With r2SCAN, we obtain for Ra$_{4}$ZrO$_{6}$ (R$\bar{3}$c) a lattice thermal conductivity along the most conductive direction at 300 K (BTE, r2SCAN) of 2.15 W/m-K.
Calculations on MgZn4Se5 (P3m1) with r²SCAN+rVV10 yield a lattice thermal conductivity along the most conductive direction at 300 K (BTE, r2SCAN) of 13.95 W/m-K.
Calculations on CaMg$_{2}$As$_{2}$ (P$\bar{3}$m1) with r2SCAN yield a lattice thermal conductivity along the most conductive direction at 300 K (BTE, r2SCAN) of 7.32 W/m-K.
With r2SCAN, we obtain for In$_{2}$Ga$_{4}$O$_{9}$ (C2/m) (temperature: 300) a lattice thermal conductivity along the most conductive direction at 300 K (BTE, r2SCAN) of 14.94 W/m-K, a directionally averaged lattice thermal conductivity κ$_{l}$ at 300 K for a monoisotopic composition (Peierls–Boltzmann equation, r2SCAN) of 11.80 W/m-K, a Γ$_{4ph}$/Γ$_{total}$ of heat-carrying phonons at 300 K (r2SCAN, BTE) of 4.2 %, a phonon mean-free-path at a normalised accumulated thermal conductivity of 0.5 at 300 K (Peierls–Boltzmann equation, r²SCAN) of 100.1 nm, a phononic thermal conductivity κ$_{ph}$ parallel to the crystallographic a axis at 300 K from the BTE at the r2SCAN level of 9.13 W/m-K and a b-axis κ$_{l}$ at T = 300 K obtained by solving the BTE with the r²SCAN functional of 14.94 W/m-K.
Calculations on wurtz-stannite Cu$_{2}$MgSiS$_{4}$ with r²SCAN+rVV10 yield a lattice thermal conductivity along the most conductive direction at 300 K (BTE, r2SCAN) of 5.55 W/m-K.
Calculations on chalcopyrite silver aluminum selenide with r2SCAN yield a lattice thermal conductivity along the most conductive direction at 300 K (BTE, r2SCAN) of 0.92 W/m-K.
Calculations on ZnBeGe$_{2}$N$_{4}$ (I$\bar{4}$) with r2SCAN yield a lattice thermal conductivity along the most conductive direction at 300 K (BTE, r2SCAN) of 57.70 W/m-K.
With r2SCAN, we obtain for beta-ZnP2 (P21/c) a lattice thermal conductivity along the most conductive direction at 300 K (BTE, r2SCAN) of 20.44 W/m-K.
With r2SCAN, we obtain for SrIn$_{2}$As$_{2}$ (R$\bar{3}$m) (temperature: 300) (remark: without scattering by electrons) a lattice thermal conductivity along the most conductive direction at 300 K (BTE, r2SCAN) of 6.07 W/m-K, a directionally averaged lattice thermal conductivity κ$_{l}$ at 300 K for a monoisotopic composition (Peierls–Boltzmann equation, r2SCAN) of 5.80 W/m-K, a phononic thermal conductivity κ$_{ph}$ parallel to the crystallographic a axis at 300 K from the BTE at the r2SCAN level of 6.07 W/m-K, a b-axis κ$_{l}$ at T = 300 K obtained by solving the BTE with the r²SCAN functional of 6.07 W/m-K and a phonon thermal conductivity along the c axis at 300 K from r2SCAN Boltzmann transport calculations of 5.21 W/m-K.
Calculations on barium zincate (P3$_{1}$21) with r2SCAN yield a lattice thermal conductivity along the most conductive direction at 300 K (BTE, r2SCAN) of 3.17 W/m-K and an increase in κ$_{L}$ from natural abundance to isotopically pure at 300 K in r2SCAN of 0.35 %.
Calculations on MgCdSe$_{2}$ (Pna2$_{1}$) (temperature: 300) with r²SCAN+rVV10 yield a lattice thermal conductivity along the most conductive direction at 300 K (BTE, r2SCAN) of 4.79 W/m-K, a directionally averaged lattice thermal conductivity κ$_{l}$ at 300 K for a monoisotopic composition (Peierls–Boltzmann equation, r2SCAN) of 4.37 W/m-K, a Γ$_{4ph}$/Γ$_{total}$ of heat-carrying phonons at 300 K (r2SCAN, BTE) of 18.0 %, a phonon mean-free-path at a normalised accumulated thermal conductivity of 0.5 at 300 K (Peierls–Boltzmann equation, r²SCAN) of 107.2 nm, a phononic thermal conductivity κ$_{ph}$ parallel to the crystallographic a axis at 300 K from the BTE at the r2SCAN level of 3.96 W/m-K and a b-axis κ$_{l}$ at T = 300 K obtained by solving the BTE with the r²SCAN functional of 4.08 W/m-K.
With r2SCAN, we obtain for Y$_{2}$ZrO$_{5}$ (Cmcm) (temperature: 300) a lattice thermal conductivity along the most conductive direction at 300 K (BTE, r2SCAN) of 13.51 W/m-K, a directionally averaged lattice thermal conductivity κ$_{l}$ at 300 K for a monoisotopic composition (Peierls–Boltzmann equation, r2SCAN) of 11.33 W/m-K, a Γ$_{4ph}$/Γ$_{total}$ of heat-carrying phonons at 300 K (r2SCAN, BTE) of 6.1 %, a phonon mean-free-path at a normalised accumulated thermal conductivity of 0.5 at 300 K (Peierls–Boltzmann equation, r²SCAN) of 56.8 nm, a phononic thermal conductivity κ$_{ph}$ parallel to the crystallographic a axis at 300 K from the BTE at the r2SCAN level of 11.75 W/m-K and a b-axis κ$_{l}$ at T = 300 K obtained by solving the BTE with the r²SCAN functional of 8.60 W/m-K.
With r2SCAN, we obtain for La$_{4}$In$_{4}$O$_{11}$ (P1) a lattice thermal conductivity along the most conductive direction at 300 K (BTE, r2SCAN) of 2.07 W/m-K.
Calculations on 2H-MoSe2 (P63/mmc) with r²SCAN+rVV10 yield a lattice thermal conductivity along the most conductive direction at 300 K (BTE, r2SCAN) of 49.22 W/m-K and an increase in lattice thermal conductivity on isotopic purification at 300 K (dispersion-corrected r2SCAN) of 9.8 %.
Calculations on Sr-åkermanite (Sr2MgSi2O7) (P-421m) with r2SCAN yield a lattice thermal conductivity along the most conductive direction at 300 K (BTE, r2SCAN) of 3.17 W/m-K.
Calculations on Ca$_{3}$Al$_{2}$P$_{4}$ (C2/c) with r2SCAN yield a lattice thermal conductivity along the most conductive direction at 300 K (BTE, r2SCAN) of 2.93 W/m-K.
Calculations on Ba$_{3}$Ga$_{4}$O$_{9}$ (P$\bar{1}$) with r2SCAN yield a lattice thermal conductivity along the most conductive direction at 300 K (BTE, r2SCAN) of 1.72 W/m-K.
Calculations on zinc-blende AlP (F-43m) with r2SCAN yield a lattice thermal conductivity along the most conductive direction at 300 K (BTE, r2SCAN) of 106.58 W/m-K and an increase in κ$_{L}$ from natural abundance to isotopically pure at 300 K in r2SCAN of 0 %.
Calculations on CuCd$_{2}$GaTe$_{4}$ (I$\bar{4}$) (temperature: 300) with r²SCAN+rVV10 yield a lattice thermal conductivity along the most conductive direction at 300 K (BTE, r2SCAN) of 4.79 W/m-K, a directionally averaged lattice thermal conductivity κ$_{l}$ at 300 K for a monoisotopic composition (Peierls–Boltzmann equation, r2SCAN) of 4.67 W/m-K, a Γ$_{4ph}$/Γ$_{total}$ of heat-carrying phonons at 300 K (r2SCAN, BTE) of 20.4 %, a phonon mean-free-path at a normalised accumulated thermal conductivity of 0.5 at 300 K (Peierls–Boltzmann equation, r²SCAN) of 156.8 nm, a phononic thermal conductivity κ$_{ph}$ parallel to the crystallographic a axis at 300 K from the BTE at the r2SCAN level of 4.79 W/m-K and a b-axis κ$_{l}$ at T = 300 K obtained by solving the BTE with the r²SCAN functional of 4.79 W/m-K.
Calculations on Ca2SiS4 (Pnma) with r2SCAN yield a lattice thermal conductivity along the most conductive direction at 300 K (BTE, r2SCAN) of 5.12 W/m-K.
Calculations on Ag$_{2}$ZnSiTe$_{4}$ (I$\bar{4}$2m) with r²SCAN+rVV10 yield a lattice thermal conductivity along the most conductive direction at 300 K (BTE, r2SCAN) of 1.37 W/m-K.
With r2SCAN, we obtain for Mg2CdZnS4 (I-42m) a lattice thermal conductivity along the most conductive direction at 300 K (BTE, r2SCAN) of 10.87 W/m-K.
Calculations on ZnIn$_{2}$GeAs$_{4}$ (I$\bar{4}$2m) with r²SCAN+rVV10 yield a lattice thermal conductivity along the most conductive direction at 300 K (BTE, r2SCAN) of 13.49 W/m-K.
With r2SCAN, we obtain for MgZn$_{4}$Te$_{5}$ (I$\bar{4}$) (temperature: 300) a lattice thermal conductivity along the most conductive direction at 300 K (BTE, r2SCAN) of 14.02 W/m-K, a directionally averaged lattice thermal conductivity κ$_{l}$ at 300 K for a monoisotopic composition (Peierls–Boltzmann equation, r2SCAN) of 14.19 W/m-K, a Γ$_{4ph}$/Γ$_{total}$ of heat-carrying phonons at 300 K (r2SCAN, BTE) of 18.8 %, a phonon mean-free-path at a normalised accumulated thermal conductivity of 0.5 at 300 K (Peierls–Boltzmann equation, r²SCAN) of 499.9 nm, a phononic thermal conductivity κ$_{ph}$ parallel to the crystallographic a axis at 300 K from the BTE at the r2SCAN level of 14.02 W/m-K and a b-axis κ$_{l}$ at T = 300 K obtained by solving the BTE with the r²SCAN functional of 14.02 W/m-K.